underdense amorphous InGaZnO<sub>4</sub> of density 5.24 g/cm³, O atom (bonded to 1 In, 1 Ga and 1 Zn; 3.14 Å from the defect) at interstitial H (charge +1; as a hydroxyl; nearest metals Ga at 2.4 Å, In at 2.6 Å, Zn at 3.2 Å, Zn at 3.4 Å and Ga at 3.8 Å)
functional: HSE06 on r²SCAN geometries
remark: such values missed their lab check; a learned potential made the glass; the structure isn't a minimum in HSE06
electric quadrupole coupling constant C_Q of the O-17 nucleus: 4.12 MHz